[r2SCAN+rVV10] BN (space group F-43m): density = 3.51 g/cm³, energy above competing phases = 35 meV/atom, cohesive energy = 6.90 eV/atom; vs expt.: density 3.48 g/cm³ (cubic, zincblende, theoretical density), cohesive energy 309 kcal/mol (cubic, four-coordinate structure)
[r2SCAN+rVV10] Cccm SrGa2Te4(010) on F-43m BeS(111)B: work of separation = 0.709 J/m², shortest distance across = 2.41 Å, interface dipole = -1.55 eV
[r2SCAN+rVV10] Co(0001) on Ti-ended Ti2SC(0001) (211 MAX structure): work of separation = 4.61 J/m², work of adhesion (at most twice the metal's surface energy) = 4.61 J/m², contact angle = 36.1 degrees, spacing = 2.23 Å
[HSE06] GaBiGe7O18 (space group No. 102): computed band gap = 2.01 eV
[r2SCAN+rVV10] Im-3m Fe(111) on R-3m Sr2NI(0001) (remark: this method failed a lab check: work of separation): work of separation = 0.578 J/m²
[r2SCAN+rVV10] P63/mmc NbSe2(0001) on Pm-3n V3Ge(111): work of separation = 2.73 J/m², shortest distance across = 2.43 Å, contact potential = 1.76 eV
[r2SCAN+rVV10] P-43n Ag3PO4(110) on Pbam PbZrO3(100): work of separation = 1.19 J/m², shortest distance across = 2.04 Å, interface dipole = 0.162 eV
[a dielectric-dependent hybrid with spin–orbit coupling] BaSnO3/BaSn0.75Zr0.25O3 heterojunction grown on BaSnO3(001) (remark: this method failed a lab check: barrier for electrons): electron barrier from the first layer into the second = 1.67 eV
[r2SCAN+rVV10] α-NaFeO2-type KBiS2 (10-14)/orthorhombic Zn2SnO4 (100) [spinel (110)] interface: work of separation = 1.09 J/m², shortest distance across = 2.18 Å, interface dipole = -0.189 eV
[r2SCAN+rVV10] Ccce AuSn4(010) on Fm-3m NaBr(100) (remark: this method failed a lab check: work of separation): work of separation = 0.273 J/m²
[r2SCAN+rVV10 with HSE06 band edges] F-43m ZnSe(100) on Pca21 Bi2MoO6(100), fit 4: valence offset (film less substrate) = 2.33 eV, conduction offset (film less substrate) = 1.63 eV
[r2SCAN+rVV10 with HSE06 band edges] TiO2 (101) (I41/amd) on top of orthorhombic K2PtS2 (001): valence offset (film less substrate) = -3.06 eV, conduction offset (film less substrate) = -1.87 eV
[r²SCAN] NiTaB (space group No. 62): volume = 10.8 Å³ per atom
[HSE06 with spin–orbit coupling] Ge/Ge0.8125Si0.1875 heterojunction grown on Ge0.8125Si0.1875(001): electron barrier from the first layer into the second = 0.0233 eV, hole barrier from the first layer into the second = 0.193 eV, computed first layer's gap = 0.710 eV, computed second layer's gap = 0.926 eV
[r2SCAN+rVV10 with HSE06 band edges] cubic NaCl (110) on top of columbite-type CaNb2O6 (100): valence offset (film less substrate) = 0.280 eV, conduction offset (film less substrate) = 1.68 eV
[r2SCAN+rVV10] orthorhombic perovskite NaMgF3 (101)/tetragonal WO3 (001) interface, fit 2: work of separation = 0.357 J/m², shortest distance across = 2.12 Å, interface dipole = 0.719 eV